Computed values

rev-vdW-DF2 predicts that the reaction Me-amd* → CH3NC(CH3)NCH2* + H* on Al/Rh-terminated RhAl(110) (Me-amd: N,N'-dimethylacetamidinate) (remark: not checked against measurements) has an energy of reaction with all species adsorbed separately of -0.12 eV. r2SCAN+rVV10 gives the reaction BH2* → BH* + H* (decomposition of an adsorbed fragment; the group's H moves to a surface Ge atom that is three or more bonds from its site, and its B atom bonds to a surface Ge atom that is two bonds from its site) at the two atoms of one dimer (Ge-BH2 and Ge-H) on otherwise clean Ge(001)-2×1, strained by −1.5% in its plane (2.48 nm² cell) (remark: not checked against measurements; the surface rearranged as it relaxed) a ΔE_rxn, product at the best site found of 0.37 eV. rev-vdW-DF2//r2SCAN+rVV10 gives the reaction Br* + H* → HBr(g) (recombinative desorption) at two neighbouring rebonded atoms at a step's foot (Ge-Br and Ge-H) on otherwise clean Si(001)-2×1 with rebonded SB steps (4.73 nm² cell) (remark: not checked against measurements; a structure isn't fully relaxed; the steps were kept buckled, though a level form with spins is lower in some methods) an energy of reaction to the separated products of 1.97 eV. RPBE//rev-vdW-DF2 predicts that C2H5* → C2H4* + H* on Ru/Si-terminated RuSi(110) with the CsCl structure (remark: not checked against measurements) has an energy of reaction with all species adsorbed separately of 0.23 eV. r2SCAN+rVV10 gives the reaction Ru(tmm)(CO)3 → Ru(tmm)(CO)2* + CO (Ru(tmm)(CO)3 = tricarbonyl(trimethylenemethane)ruthenium) at a full inhibitor layer of benzotriazole (bound by benzotriazole + OH* → C6H4N3* + H2O; 2.1 per nm²) on amorphous SiO2 with 4.1 OH per nm² (1.45 nm² cell) (remark: not checked against measurements; one patch of a glass that a learned potential made; the slab has a lower form) a reaction energy before product desorption, relative to the separated reactants of 1.01 eV and a reaction energy between isolated reactants and isolated products of 1.23 eV. rev-vdW-DF2 predicts that CH2CHCH* → CH2CHC* + H* on Ru(0001) (remark: not checked against measurements) has an energy of reaction with all species adsorbed separately of -0.35 eV. r2SCAN+rVV10//rev-vdW-DF2 predicts that chlorine transfer to the surface (SiCl2* → SiCl* + Cl*) on Si-terminated CoSi2(111) with an initial Si adatom density of 16.1 nm⁻² (A = 1.12 nm²) (remark: not checked against measurements) has an energy of reaction with all species adsorbed separately of -0.36 eV. RPBE//rev-vdW-DF2 predicts that the reaction Ti(HI)NI* → TiNI* + HI* on N/Ti-terminated TiN(100) (remark: this method puts whole depositions too far uphill) has an energy of reaction with all species adsorbed separately of 0.36 eV. RPBE//r2SCAN+rVV10 gives the etch step *AuBr + *Br → AuBr2(g) (the Au is an adatom, and takes Br from the terrace) on Au(111) at a terrace loading of 0.9 Br/nm² (cell area 1.16 nm²) (remark: not checked against measurements) a reaction energy with the products still adsorbed of -0.59 eV. optB88-vdW//r2SCAN+rVV10 predicts that the reaction SiMe3(NMe2) → SiMe3* + NMe2* (SiMe3(NMe2) = (dimethylamino)trimethylsilane) on amorphous InGaZnO4 with 6.9 OH per nm² (1.16 nm² cell) (remark: not checked against measurements; one patch of a glass that a learned potential made; the slab has a lower form) has a reaction energy before product desorption, relative to the separated reactants of -1.70 eV. r2SCAN+rVV10//rev-vdW-DF2 gives the reaction CCCHCHCCHO* + O* → CCCHCHCCO* + OH* on Mo(111) (remark: not checked against measurements) an energy of reaction with all species adsorbed separately of -0.01 eV. RPBE//rev-vdW-DF2 gives the elementary reaction Ta(CH3O)(NH)* + H* → Ta(NH)* + CH3OH* on ε-TaN(10-11) with N termination (remark: this method puts whole depositions too far uphill) an energy of reaction with all species adsorbed separately of 2.23 eV. r2SCAN+rVV10 predicts that the etch step (*Si)2(*SiH)SiF + HF(g) → (*Si)(*SiH)SiF2 + *SiH (HF breaking the Si-Si back bond; doped with As; As in place of a subsurface Si, two bonds from the site) on dimerized Si(100)-(2×1) with one terminal Si-H bond per dimer atom (in-plane cell area of 1.18 nm²) (remark: not checked against measurements; a state is metallic, and so sensitive to the k-mesh; for very heavy doping, and the dopant's effect is uncertain by about 0.1 eV) has a product energy relative to the separated reactants of -0.76 eV. rev-vdW-DF2//r2SCAN+rVV10 gives the reaction N-H* + SiMe3(NEt2) → N-SiMe3* + HNEt2 (first ligand exchange) on β-Si3N4(0001) substrate with reactive-site densities of 6.0 NH2/nm² and 6.0 NH/nm² (surface supercell of 1.50 nm²) (remark: not checked against measurements; the by-product is still bonded) a reaction energy ΔE, separated reactants → adsorbed products (before desorption) of 1.16 eV. optB88-vdW//rev-vdW-DF2 predicts that the elementary step TiF2* → TiF* + F* at the Si/Ti-terminated (0001) surface of Ti5Si3 (remark: this method puts whole depositions too far uphill; the program warned about an electronic state) has an energy of reaction with all species adsorbed separately of -0.29 eV. RPBE//rev-vdW-DF2 gives the reaction SiCl* → Cl* + Si* on Ni/Si-terminated NiSi(010) (axes b < a < c) (remark: not checked against measurements) an energy of reaction with all species adsorbed separately of 0.17 eV. RPBE//rev-vdW-DF2 gives the reaction SiH3CH3* → SiH2CH3* + H* on Sc/Si-terminated ScSi(010) (axes c < a < b) (remark: not checked against measurements; the program warned about an electronic state) an energy of reaction with all species adsorbed separately of -0.30 eV. RPBE//rev-vdW-DF2 gives the dissociation of Mo(HF)NF2* into MoNF2* and HF* on Mo/N-terminated β-Mo2N(001) (remark: this method puts whole depositions too far uphill) an energy of reaction with all species adsorbed separately of 0.14 eV. rev-vdW-DF2 predicts that CH3CCH* → CH3CC* + H* on the Si-terminated tetragonal MoSi2(112) surface (remark: not checked against measurements; the surface itself rearranges) has an energy of reaction with all species adsorbed separately of -0.28 eV. r2SCAN+rVV10//rev-vdW-DF2 gives the reaction Al(CH3)2Cl* → Al(CH3)Cl* + CH3* on Al/Ni-terminated NiAl(110) (remark: this method puts whole depositions too far uphill) an energy of reaction with all species adsorbed separately of -0.17 eV. optB88-vdW//rev-vdW-DF2 gives AlH(CH3)Cl* dissociation into AlHCl* and CH3* on the Al-terminated θ-CuAl2(001) surface (remark: this method puts whole depositions too far uphill) an energy of reaction with all species adsorbed separately of 0.17 eV. r2SCAN+rVV10 gives the reaction Hf-O + H2O → Hf-OH + H-O of one molecule with one Hf-O bond in Hf2Si2O5N2 (amorphous) (at one Hf–O–Hf linkage of 147°, 1.96 Å breaking bond selected for a low-energy final state, target Hf bonded to 6 O, leaving O to 2 Hf) (remark: this method missed its lab check on reaction energies; a learned potential made the glass; other bonds change too; the search is unsure in glasses with a metal; the attacked bond doesn't fully break) a net reaction energy E_rxn (reference: molecule in vacuum and empty glass matrix, negative values favorable) of -2.45 eV. RPBE//rev-vdW-DF2 gives the reaction COH* → CO* + H* on Rh(211) (remark: not checked against measurements) an energy of reaction with all species adsorbed separately of -0.97 eV. rev-vdW-DF2//r2SCAN+rVV10 gives the reaction O-H* + HfCp(OMe)3 → O-Hf(OMe)3* + CpH (HfCp(OMe)3 = (cyclopentadienyl)trimethoxohafnium) on amorphous MoO3 with 4.1 OH/nm² (model of the native oxide on Mo) (supercell area of 1.46 nm²) (remark: not checked against measurements; one patch of a glass that a learned potential made) a reaction energy before product desorption, relative to the separated reactants of -1.21 eV, a reaction energy between isolated reactants and isolated products of -0.98 eV and a desorption energy of the gaseous by-product of 0.22 eV.